DFT results

r2SCAN predicts that LuCo₁₅Ga₁₆ (Fm-3m) has an E_f of -0.15 eV per atom. r2SCAN gives the (331) surface of NiGe2 (Fm-3m) (no spin) a surface energy σ of 0.92 J/m2. r²SCAN+D4 predicts that BiScO₂(OH)₂ (Cm) has a magnetization M of 0.00 μB per atom. HSE06 predicts that Li₄CaGd₄Mg₃Si₄O₁₆F₈ (P1) has a computed direct band gap of 5.92 eV.